Q: What does rigid-ion Morse (force field) give for tausonite (strontium titanate) (under uniaxial strain of +0.5% in the [001] direction)?
A: The strain energy E_s is 0.159 meV/atom and the axial stress under uniaxial loading (tensile positive) is 0.839 GPa.

Q: What does GGA-PBE give for Pt3Cd3In2 [#25] (under uniaxial strain of -0.5% in the [010] direction)?
A: The maximum first-shell bond length around cadmium is 3.214 Å and the ⟨ε_⊥⟩ is 0.198 %.

Q: What does GGA-PBEsol give for Ti3TaSi8 [#8] (under uniaxial strain of +3.6% in the [010] direction)?
A: The a-axis length is 6.953 Å, the cell length b is 7.413 Å, the c-axis lattice parameter is 6.888 Å, the ρ is 5.310 g cm⁻³, the average nearest-neighbor distance ⟨d_NN⟩ is 2.519 Å and the shortest bond length from Ta to its first coordination sphere is 2.617 Å.

Q: What does LDA give for Ti4Co7Ge6 [Im-3m] (at 8 GPa)?
A: The volume per atom is 12 Å³ per atom.

Task: estimate the MACE-MPA-0 (machine-learned potential) result for CuGaSeTe [#123].
Answer: volume per atom 21 Å³ per atom

Task: estimate the GGA-PBEsol result for Mg4CuGaO6 [#10] (8 GPa).
Answer: volume per atom 9 Å³ per atom

Q: What does GGA-PBE give for HfZrS4 [P21/m] (remark: doubtful)?
A: The ε_∞ (isotropic average) is 10.29 and the zero-frequency electronic refractive index (directional average) is 3.208.

Q: What does GGA-PBEsol give for Ca3VSe4 [#221]?
A: The S-wave velocity of the polycrystalline material is 2.937 km/s and the elastic Debye temperature θ_D is 339.2 K.

Task: estimate the PW91 result for PbSiC2 [P3m1] (-0.5% biaxial strain in the (10-10) plane).
Answer: strain energy E_s 0.722 meV/atom and average in-plane stress (σ_xx + σ_yy)/2 (tensile > 0) -1.594 GPa

Task: estimate the GGA-PBE result for Al3As2P [#156].
Answer: hole effective mass (harmonic mean over directions) 0.272 m_e, Hill shear modulus 42.11 GPa, VRH Young's modulus 105.8 GPa, C11 136.0 GPa and C12 44.33 GPa

Task: estimate the GGA-PBE result for ZrTiSe4 [#123].
Answer: total magnetic moment per atom 0.1 μB/atom

Task: estimate the PBE+D3(BJ) result for Ca2P [R-3m].
Answer: density of states within about 0.2 eV of the Fermi energy 0.687 states/eV per atom and average Fermi velocity 2.760 10⁵ m/s

Experimentally, In6Se7 (P21/m) has a band gap of 0.34 eV (monoclinic, In6Te7 type, indirect).
Task: estimate the r2SCAN+rVV10 result for In6Se7 [#11] (remark: doubtful: so small a gap may close between the k-points).
Answer: calculated band-gap energy 0.0 eV

Task: estimate the GGA-PBEsol result for NaTi2CAs [#99] (keeping the NaTi2CP lattice).
Answer: average nearest-neighbor distance ⟨d_NN⟩ 2.244 Å and mean distance d_avg of the 4 nearest atoms from the As site 2.548 Å

Task: estimate the GFN1-xTB (tight binding) result for Si2GeSn [P3m1] (+1.5% biaxial strain in the (0001) plane).
Answer: volume per atom 26 Å³ per atom

Q: What does PET-OMat-S (machine-learned potential) give for PtAl3 [#123]?
A: The volume per atom is 16 Å³ per atom.

Q: What does r²SCAN give for Sc2CaSnO6 [R3]?
A: The hole effective mass (harmonic mean over directions) is 2.960 m_e.

Q: What does GGA-PBEsol give for alpha-bismuth triborate (ε_biax = +2.25% in the (100) plane, all other strains zero) (remark: doubtful)?
A: The hole effective mass (harmonic mean over directions) is 1.681 m_e.

Q: What does GGA-PBEsol give for TaVRe [Imma]?
A: The maximum first-shell bond length around rhenium is 2.573 Å.

Task: estimate the GGA-PBEsol result for Sc3In2N5 [#166].
Answer: calculated E_g (direct) 1.154 eV

Task: estimate the revTPSS result for LaYAl2O6 [I-42m].
Answer: volume per atom 11 Å³ per atom

Task: estimate the TPSS result for BiSb3Se4Te2 [Pm] (-3% biaxial strain in the (001) plane) (remark: doubtful: the gap is so narrow that the bands may be inverted).
Answer: hole effective mass (harmonic mean over directions) 0.142 m_e

When unstrained InAs0.4Sb0.6 (alloy, F-43m) is measured, the optical gap is 0.1 eV (298 K, approximate composition of gap minimum; may be raised by Moss-Burstein shift, optical absorption).
Task: estimate the vdW-DF2 result for In5Sb3As2 [#119] ((001) in-plane biaxial strain of -2.25%).
Answer: calculated band-gap energy 0.0 eV

Q: What does LDA give for Ca2TaSnO6 [P4/mmm] (at 2.5 GPa)?
A: The relative volume variation is -1.496 %.

Task: estimate the WC result for potassium hexafluorostannate [#164].
Answer: volume per atom 16 Å³ per atom

Q: What does PBE+U give for Li2GeWO6 [#83]?
A: The average electron effective mass is 0.36 m_e.

Task: estimate the rigid-ion Morse (force field) result for Mg2TiGeO6 [#146] (under uniaxial strain of -0.5% in the [0001] direction).
Answer: strain energy E_s 0.204 meV/atom and axial stress under uniaxial loading (tensile positive) -1.278 GPa

Task: estimate the GGA-PBEsol result for TaInB4 [#47].
Answer: volume per atom 10 Å³ per atom

Q: What does PBE+U give for spinel MnIn2O4 ((001) in-plane biaxial strain of +1.5%)?
A: The calculated band-gap energy is 0.9 eV.

In the lab, unstrained SiC (alpha, wurtzite, P63mc) shows an electron mass of 0.6 m_e (300 K).
Q: What does GGA-PBEsol give for wurtzite silicon carbide (ε_biax = +1.6% in the (10-10) plane, all other strains zero)?
A: The average electron effective mass is 0.36 m_e.

Q: What does GGA-PBEsol give for Ge5Si9 [#44] ([100]–[001] shear strain: +1.12%)?
A: The calculated band-gap energy is 0.2 eV.

Task: estimate the r²SCAN result for LiCoRhF6 [#102].
Answer: total magnetic moment per atom 0.3 μB/atom